FrTe2O6 (No. 166) by r2SCAN shifted to the HSE06 gap => RI at 589 nm (polarization ⊥ c) 3.11, n_c(589 nm) 3.10
Cs2InTiI6 (No. 12) by r2SCAN+U+rVV10 shifted to the HSE06 gap => refractive index n at 6° from [100] (λ = 589 nm) 2.03, refractive index n for 589 nm light polarised nearly perpendicular to (010) 2.11, index of refraction at 589 nm for light polarized perpendicular to the ab-plane 2.44
TmAgHfS4 (No. 74) by r2SCAN shifted to the HSE06 gap => refractive index along the a axis at 589 nm 2.88, refractive index for 589 nm light polarised parallel to the b-axis 2.88, n_c(589 nm) 2.87
Tc(HF2)F4 (No. 2) by r2SCAN+rVV10 shifted to the HSE06 gap => refractive index n at 34° from [100] (λ = 589 nm) 1.57, principal refractive index at 589 nm (41° from b) 1.84, n(589 nm) at 39° from c 1.86